DFT results

We ran TPSS on Ni2Ir3CoSi3 [P3m1] and found that its density of states within about 0.2 eV of the Fermi level is 0.656 states/eV per atom, its spin polarisation near the Fermi level is -18.17 % and its largest spin moment on one atom is 0.989 μB.

When ZnSn2S3 [P-3m1] is calculated with PBE (remark: doubtful), the density of states within about 0.2 eV of the Fermi level is 0.043 states/eV per atom.